Calculated properties

the gas-phase reaction CuBr → Cu + Br was studied in CCSD(T)//PBE0-D3(BJ) (remark: the program warned about an electronic state), where its bond dissociation enthalpy, ΔH_298 equals 321.7 kJ mol⁻¹.
the gas-phase reaction Fe(OAc)3 → Fe(OAc)2 + OAc was studied in CCSD(T)//PBE0-D3(BJ) (remark: not checked against measurements; the program warned about an electronic state), where its bond dissociation enthalpy, ΔH_298 equals 316.8 kJ mol⁻¹.